Simulation summary

Task: estimate the MACE-MPA-0 (machine-learned potential) result for ScTiP2 (space group R-3m) (remark: without LO-TO splitting).
Answer: top zone-centre optical mode 362 cm-1

Task: estimate the r²SCAN+D3(BJ) result for Ni3GeTe2 (space group P63/mmc).
Answer: calculated energy gap 0.0 eV

Q: What does PBEsol give for Ru5Sn2Si (space group I4/mmm) (remark: doubtful)?
A: The calculated energy gap is 0.0 eV.

Task: estimate the WC result for tetragonal V2CoNiSi2 (vanadium cobalt nickel silicide) (space group #115).
Answer: density of states within about 0.2 eV of the Fermi energy 1.087 states/eV per atom and maximum spin magnetic moment on a single atom 0.128 Bohr magnetons

Task: estimate the SevenNet-l3i5 (machine-learned potential) result for monoclinic Ba3Zn2Sn4 intermetallic (space group #12).
Answer: Voigt–Reuss–Hill shear modulus 13.14 GPa, aggregate Young's modulus Y (VRH) 33.90 GPa, Poisson's ratio (Voigt–Reuss–Hill average) 0.290, longitudinal wave velocity of the polycrystalline aggregate 2.819 km s⁻¹, transverse elastic wave velocity in the polycrystal 1.533 km s⁻¹ and Debye temperature from elastic constants 157.8 K

Q: What does r²SCAN give for CdAuF5 (space group P-1) (remark: without LO-TO splitting)?
A: The top zone-centre optical mode is 586 cm-1.

Q: What does HSE06 give for triclinic V3Se4 (vanadium selenide) (space group #2) (+2.25% [100] uniaxial strain, lateral dimensions fixed) (remark: doubtful)?
A: The magnetization M is 0.0 Bohr magnetons per atom.

Q: What does PBEsol+DMFT give for orthorhombic Mn2STe (space group #26) (constrained to the Mg2STe lattice)?
A: The maximum long-time d-shell magnetic moment in the paramagnetic phase is 4.456 Bohr magnetons and the largest instantaneous d-shell magnetic moment is 4.501 Bohr magnetons.

Q: What does LDA give for tetragonal HfIr intermetallic (space group #123) (constrained to the NbIr lattice)?
A: The C13 is 293.9 GPa, the C33 is 433.1 GPa, the C44 is 77.60 GPa, the Poisson's ratio (Voigt–Reuss–Hill average) is 0.406, the longitudinal wave velocity of the polycrystalline aggregate is 4.520 km s⁻¹ and the transverse elastic wave velocity in the polycrystal is 1.799 km s⁻¹.

Task: estimate the vdW-DF2 result for hexagonal Al2TeSe (space group #187).
Answer: lowest optical-branch frequency at the BZ center (negative for an imaginary mode) 16.40 cm-1

Q: What does PBEsol give for orthorhombic Mg3HfTi2Ni6 intermetallic (space group #65)?
A: The density of states within about 0.4 eV of the Fermi energy is 0.703 states/eV per atom.

Task: estimate the PBEsol result for Fe2Si (space group P-3m1) (+0.8% uniaxial strain along [0001]).
Answer: calculated energy gap 0.0 eV